* (100)-oriented Ga₅NAs₄ surface in Imm2, no. 44, film thickness 5.8 Å: DFT-HSE06 ionization potential 5.53 eV
* (101̄0)-oriented Rb₂LiTiCl₆ surface in P3̄m1, no. 164, film thickness 12.1 Å: HSE12s ionization potential 5.89 eV
* BaAl₂S₄, (100)-oriented film, ~8 Å thick, indexed on the ordered crystal's axes: DFT-r2SCAN ionization potential 6.56 eV
* (001)-oriented In₂HfO₅ surface in Cmcm, no. 63, film thickness 5.4 Å: r2SCAN+D3(BJ) ionization potential 5.60 eV